When KGaPu2Cl8 in P2/m is calculated with r2SCAN+U, the absolute value of the spin moment μ_S at the Pu site (SOC included) is 4.53 Bohr magnetons.